Compound  Space group  Functional  Remark  Magnetic moment [Bohr magnetons per atom]
cesium scandium telluride (CsScTe2)  I-42d  r2SCANh  -  0.00
intermetallic Ti5Ga3  P63/mcm  GGA-PBE  -  0.00
ThNI  R-3m  r2SCAN+rVV10  -  0.00
intermetallic Ti2Ag  I4/mmm  r²SCAN  -  0.00
SrSO4  Pmn21  r2SCAN+rVV10  -  0.00
vacancy-ordered double perovskite Rb2PtBr6  -  r2SCAN+rVV10  -  0.00
Cs2Pt3S4  Fmmm  r2SCAN+rVV10  -  0.00
intermetallic MnNiBe2  P4/mmm  r2SCAN+rVV10  -  0.00
Cs2BF3(BF4)2  C2  GGA-PBEsol  -  0.00
Sc5Nb5Si8  P-1  GGA-PBE  -  0.00
Ba3Gd2Lu2O9  R3  GGA-PBE  -  0.00
TiOF  P4/mmm  r²SCAN  the magnetic order is undecided  0.00
strontium manganese oxide (SrMn2O4)  Ama2  r²SCAN  -  0.00
intermetallic YMnAl  Imma  r²SCAN  -  0.00
cobalt arsenide (Co2As)  P4/nmm  r²SCAN  -  0.00
holmium tungsten nitride (HoWN3)  Pnma  GGA-PBE  4f moments left out  0.00
CsCl-type TlBr  -  vdW-DF-cx  -  0.00
Mo3Se4S2  Cmcm  r²SCAN  -  0.00
HfBrCl  P21/m  HSEsol  -  0.00
Sr3Ge2As4  C2/c  r2SCAN+rVV10  -  0.00
cesium bismuth copper chloride (Cs2BiCuCl6)  R-3m  r2SCAN+rVV10  -  0.00
potassium silver fluoride (KAg2F6)  Aea2  r²SCAN  -  0.00
L21 SmCu2In  -  r²SCAN  4f moments left out  0.00
Li13Si3  Pm-3m  GGA-PBE  -  0.00
cesium copper oxide (CsCuO2)  Cmcm  r2SCAN+U  -  0.00
Rb2NaAlSb2  Ibam  GGA-PBE  -  0.00
KMn4AsSe3  Pm  HSE  -  0.00
thallium copper telluride (TlCuTe)  Pnma  r²SCAN  -  0.00
strontium nickel rhodium oxide (Sr2NiRhO6)  Fm-3m  r2SCAN+U  -  0.00
PbU2O4F4  C2/m  r2SCAN+rVV10  -  0.00
intermetallic Mn8CoGa  Pc  r²SCAN  -  0.00
intermetallic LiTiPdGa  F-43m  HSE  -  0.00